Computed values

Mg2RaSb2 [P-3m1, trigonal]
functional: r²SCAN+rVV10 shifted to the HSE06 gap
refractive index at long wavelengths: 2.99
electronic permittivity: 8.95
refractive index at 589 nm: 4.08
birefringence at long wavelengths: 0.062
birefringence at 589 nm: 0.350
onset of direct absorption at 1 per μm: 2.02 eV